First-principles data

compound; case; method; remark; energy with respect to surface-adsorbed F [eV]
subsurface interstitial F under the Ru(0001) surface; the most weakly bound atom of an adsorbed layer of 5.2 F atoms/nm² (3 per cell), with the others left on the surface, most stable site 2.15 to 4.3 Å deep; BEEF-vdW on rescaled rev-vdW-DF2 geometries; "the same calculation in rev-vdW-DF2 missed its lab check on pure metals; metastable, as a structure with a displaced host atom lies lower"; 6.15
Al-terminated γ-TiAl(110) slab with F in a subsurface interstitial position; indices of the four-atom cell, the most weakly bound atom of an adsorbed layer of 4.4 F atoms/nm² (3 per cell), with the others left on the surface, most stable site up to 2.15 Å deep; BEEF-vdW on rescaled rev-vdW-DF2 geometries; the same calculation in rev-vdW-DF2 missed its lab check on pure metals; 2.60
subsurface interstitial F under the Ni-terminated δ-Ni2Si(100) surface; axes b < a < c, 1.9 F atoms/nm², most stable site 2.15 to 4.3 Å deep; r²SCAN+rVV10 on rescaled rev-vdW-DF2 geometries; "the same calculation in rev-vdW-DF2 missed its lab check on pure metals; metastable, as a structure with a displaced host atom lies lower"; 4.49
subsurface interstitial F under the Al-terminated θ-CuAl2(001) surface; 1.4 F atoms/nm², most stable site 2.15 to 5 Å deep; r²SCAN+rVV10 on rescaled rev-vdW-DF2 geometries; "the same calculation in rev-vdW-DF2 missed its lab check on pure metals; reference state: not fully relaxed"; 1.34
subsurface interstitial F under the Al-terminated NiAl(100) surface; 1.5 F atoms/nm², most stable site 2.15 to 4.3 Å deep; r²SCAN+rVV10 on rescaled rev-vdW-DF2 geometries; the same calculation in rev-vdW-DF2 missed its lab check on pure metals; 5.28